tetragonal BaAl2ZrO6 in P4/mmm, external pressure of 20 GPa by optB88-vdW -> volume 9.8 Å³ per atom
SrCdS2O8 in R-3, on the lattice of SrMgS2O8 by DFT-HSE06 -> mean electron effective mass 0.58 electron masses
Zn6Hg2S6TeSe in Imm2 by PET-OMat-S (machine-learned potential) -> volume 23.3 Å³ per atom
A15 Nb3In, uniaxially strained by +1.5% along [110], zero transverse strain by DFT-PBEsol -> density of states within about 0.2 eV of the Fermi level 1.539 states/eV per atom, energy relative to the unstrained cell 1.086 meV/atom, uniaxial stress, positive in tension 2.071 GPa
trigonal ordered In0.5Al0.5N in P-3m1 by DFT-r2SCAN -> volume 12.6 Å³ per atom
tetragonal ordered Ta2Se0.25S0.75 in I4mm, external pressure of 12 GPa by r2SCAN+D3(BJ) (remark: doubtful) -> refractive index at 193 nm 2.339
tetragonal Co4Zn3Sn in I4/mmm by DFT-HSE06 (remark: without LO-TO splitting) -> highest zone-center phonon frequency 269 cm⁻¹
monoclinic Mo3S4Se2 in Cm, external pressure of 4 GPa by rev-vdW-DF2 (remark: doubtful) -> mean electron effective mass 0.56 electron masses